Computed values

## CoI2 (P-3m1), sheet, 1 layer
rev-vdW-DF2 results
WF: 4.79 eV